First-principles data

Formula & Symmetry & Case & Functional & Remark & Result \\
\hline
Cu2MgO4 & I4_1/a & 300 K & DFT-r2SCAN & - & phonon frequency at which cumulative κ_lat reaches 50% of the total 78 cm^-1; phonon frequency at which cumulative κ_lat reaches 90% of the total 227 cm^-1 \\
silver metatitanate (Ag2TiO3) & C2/c & conduction electrons & HSE06+SOC & - & S (900 K, doping 1e+18 cm⁻³) -671 μV/K; S (900 K, doping 1e+19 cm⁻³) -473 μV/K; S (900 K, doping 1e+20 cm⁻³) -278 μV/K; S (900 K, doping 1e+21 cm⁻³) -98 μV/K \\
Ca2W3O8 & Cm & at 600 K & r2SCAN+U & - & 50% quantile of the κL-weighted phonon frequency distribution for a 100 nm grain size 70 cm^-1; 90% quantile of the κL-weighted phonon frequency distribution for a 100 nm grain size 174 cm^-1 \\
aluminium orthophosphate (AlPO4) & I-4 & - & DFT-r2SCAN & without LO-TO splitting & highest Γ-point phonon frequency 1118 cm^-1 \\
Ba5Ga4Te4S7 & Imm2 & - & r2SCAN+rVV10 and r2SCAN & signs depend on the cell's orientation & piezoelectric constant d15 -4.7 pC/N; piezoelectric constant d24 21.3 pC/N; piezoelectric constant d31 -2.5 pC/N; piezoelectric constant d32 -2.0 pC/N; piezoelectric constant d33 5.5 pC/N \\
CrRhBr6 & C2 & - & r2SCAN+U+rVV10 & - & vib. free energy (50 K) 27 meV/atom; vib. free energy (100 K) 22 meV/atom; vib. free energy (200 K) 0.0 meV/atom; vib. free energy (298 K) -33 meV/atom; vib. free energy (600 K) -178 meV/atom; vib. free energy (1000 K) -430 meV/atom \\
LiInSi2O6 & C2/c & - & DFT-HSE06 & - & ion-clamped dielectric constant 2.84; index of refraction 1.68; optical birefringence 0.021; below-bandgap Fresnel reflectance 0.065; electronic polarizability 10.2 Å³ per formula unit \\
tetragonal tungsten silicide & I4/mmm & - & DFT-r2SCAN & - & average self-force constant of W 346 N/m; average self-force constant of Si 194 N/m \\